Li2PbF6 (P-31m) by DFT (r2SCAN) → formation energy -2.7 eV atom⁻¹
hexagonal AlNi2Zr (P63/mmc) by DFT-LDA → density of states within about 0.2 eV of the Fermi energy 0.700 states/eV per atom
orthorhombic CuPt2Nb (Pmmm), keeping the WPt2Cu lattice by hybrid DFT (HSE06) (remark: without LO-TO splitting) → top zone-centre optical mode 242 1/cm
orthorhombic ZnNa2KH5 (Immm) by DFT (PBEsol) → lowest optical phonon frequency at Γ (imaginary shown as negative) 86.93 1/cm, average high-frequency dielectric constant 4.479, polarization-averaged long-wavelength refractive index 2.116
hexagonal AuScO2 (P63/mmc) by DFT (r2SCAN) (remark: doubtful: two programs disagree under PBEsol) → birefringence n∥ − n⊥ relative to the optic axis -0.265
monoclinic BiSrS2Cl (C2/m) by DFT (PBEsol) → formation energy -1.4 eV atom⁻¹
cubic Ga2Sc6N (Fm-3m), biaxial ε∥ = +0.5%, (001) plane by DFT (PBEsol) → resistivity ρ at 300 K 52 μΩ-cm
rhombohedral Al4TeSeS2 (R3m) by HSE06+D3(BJ) → bulk modulus B0 37 GPa